Formula, System, Method, Result
"W(NtBu)2(NMe2)2 adsorbed on Ru(0001), with a quarter layer of O in hcp hollows (2×2)", "coverage 0.57 per nm², intact", r²SCAN+rVV10, net Bader charge on the adsorbate 0.26 e; work function change on adsorption -1.51 eV
CCl4 adsorbate on the (101) surface of α-cristobalite SiO2 with a single silanol coverage of 4.9 per nm², "coverage 0.61 per nm², intact", r²SCAN+rVV10, net Bader charge on the adsorbate 0.01 e; vacuum level shift on adsorption -0.17 eV